With DFT (PBEsol), we obtain for T1-phase sodium metaniobate [Cmcm, #63] a longest Na–neighbour distance in the first coordination sphere of 2.918 angstrom. With DFT (PBEsol), we obtain for sodium nickel dioxide (NaNiO$_2$) [P2$_1$/c, #14] (+2% (001) biaxial strain) a longest Na–neighbour distance in the first coordination sphere of 2.468 angstrom and a (001) out-of-plane strain of -1.514 %. With DFT (PBE), we obtain for Na2AgBi3S6 [C2/m] (-1% biaxial strain in the (001) plane) a longest Na–neighbour distance in the first coordination sphere of 2.999 angstrom and a (001) out-of-plane strain of 1.139 %. With DFT (PBEsol), we obtain for NaMnO2 [P-1] a longest Na–neighbour distance in the first coordination sphere of 2.411 angstrom. With DFT (PBE), we obtain for Na$_4$AgCl$_5$ [Immm, #71] (uniaxially strained by -1% along [010]) a longest Na–neighbour distance in the first coordination sphere of 2.858 angstrom and an avg. transverse strain ε$_T$ of 0.248 %. Calculations on NaYC$_2$O$_6$ [C2, #5] (uniaxially strained by +1.6% along [100]) with DFT (PBE) yield a longest Na–neighbour distance in the first coordination sphere of 2.631 angstrom and an avg. transverse strain ε$_T$ of -0.373 %. With DFT (PBE), we obtain for NaSbSTe [Pmm2] (at 4 GPa) a longest Na–neighbour distance in the first coordination sphere of 2.926 angstrom and a volumetric strain of -9.887 %. Calculations on sodium monoxide (Na$_2$O) [Pnma, #62] (uniaxially strained by +3% along [100]) with DFT (PBE) yield a longest Na–neighbour distance in the first coordination sphere of 2.555 angstrom and an avg. transverse strain ε$_T$ of -0.724 %. With DFT (PBE), we obtain for Na4SiGeO6 [Cm] (at 3 GPa) a longest Na–neighbour distance in the first coordination sphere of 2.598 angstrom and a volumetric strain of -4.595 %. With DFT (PBEsol), we obtain for Na$_3$ScAs$_2$ [Cmmm, #65] (at 8 GPa) a longest Na–neighbour distance in the first coordination sphere of 2.712 angstrom and a volumetric strain of -18.08 %. With DFT (PBEsol), we obtain for RbNaLi2O2 [Pmn21] a longest Na–neighbour distance in the first coordination sphere of 2.509 angstrom. With DFT (PBE), we obtain for sodium iridate (Na$_2$IrO$_3$) [C2/m, #12] (-3% (001) biaxial strain) a longest Na–neighbour distance in the first coordination sphere of 2.476 angstrom and a (001) out-of-plane strain of 2.253 %. With DFT (PBEsol), we obtain for Na$_2$CuP [Cmcm, #63] a longest Na–neighbour distance in the first coordination sphere of 3.258 angstrom. With DFT (PBEsol), we obtain for NaAuCl$_2$ [Amm2, #38] a longest Na–neighbour distance in the first coordination sphere of 3.059 angstrom. Calculations on Na2HgGeO4 [Pmm2] (at 3 GPa) with DFT (PBEsol) yield a longest Na–neighbour distance in the first coordination sphere of 2.364 angstrom and a volumetric strain of -2.668 %. Calculations on Na$_3$LiZn$_2$S$_4$ [Imm2, #44] (at 5 GPa) with DFT (PBEsol) yield a longest Na–neighbour distance in the first coordination sphere of 3.294 angstrom and a volumetric strain of -10.77 %.